* α-cristobalite SiO2(101) with a single-silanol density of 4.9 nm⁻², band of the Si-O stretch of OH bonded to Si (mixed with the motion of the slab's own bonds; 2 modes per cell) at the reacting site before the step O-HfCl3* + tBuOH → O-HfCl2(OtBu)* + HCl (earlier: HfCl4 binds at O-H and loses Cl as HCl), slab model with a cell area of 1.6 nm²: r2SCAN+rVV10 (remark: not checked against measurements) integrated IR absorption intensity per cell, polarised along the surface normal 15 km/mol